Computed values

Rb2TiBr4F2 (I4/mmm, tetragonal) by r2SCAN+rVV10 shifted to the HSE06 gap → theoretical absorption onset energy minus bandgap 0.28 eV, direct-transition absorption onset at α = 10 × 10⁴ cm⁻¹ 3.14 eV, direct absorption coefficient at 589 nm 0.00 per μm, maximum theoretical PV efficiency for a 0.5-micrometer-thick absorber (direct absorption only) 5.1 %
La2AgGa (P4/mmm, tetragonal) by DFT (r2SCAN) → on-site magnetic moment m_La 0.07 μB
GdLu7O12 (I212121, orthorhombic) by DFT (r2SCAN) → electron occupation of the 4f subshell per lutetium atom 14, centroid of the occupied Lu 4f PDOS (E_VBM = 0) -1.68 eV, electron occupation of the 2p subshell per oxygen atom 4.9, centroid of the occupied O 2p PDOS (E_VBM = 0) -2.06 eV
BaEuAg2 (Pmn21, orthorhombic) by DFT (r2SCAN) → electron occupation of the 5p subshell per barium atom 6.0, barium 5p band centre (filled states only, Fermi level at zero) -14.34 eV, electron occupation of the 5d subshell per europium atom 1.6, europium 5d band centre (filled states only, Fermi level at zero) -1.87 eV, electron occupation of the 4f subshell per europium atom 6.9, europium 4f band centre (filled states only, Fermi level at zero) -0.44 eV
Zn2P2S7 (C2, monoclinic) by GW (G0W0 from r2SCAN) → theoretical E_g (direct) 4.06 eV, quasiparticle renormalization factor Z at the VBM 0.77, quasiparticle weight at the conduction band minimum 0.79, theoretical band gap including spin-orbit coupling 3.92 eV, theoretical smallest direct gap including spin–orbit coupling (SOC) 4.06 eV
Ni2BiAs (Pbcm, orthorhombic) by DFT (r2SCAN) → plasma frequency ω_p 4.77 eV, Fermi velocity v_F (rms) 5.08 ×10⁵ m/s, resistivity–mean free path product (ρλ) 11.8 ×10⁻¹⁶ Ω m², ω_p,min 4.53 eV, largest intraband plasma frequency 4.92 eV, resistivity × MFP along the best axis 11.3 ×10⁻¹⁶ Ω m²
AgIrI4 (C2/m, monoclinic) by hybrid DFT (HSE06) → theoretical band gap 1.22 eV
L12 MnZn3 by DFT (r2SCAN) → plasma frequency ω_p 4.45 eV, Fermi velocity v_F (rms) 5.25 ×10⁵ m/s, resistivity–mean free path product (ρλ) 15.1 ×10⁻¹⁶ Ω m²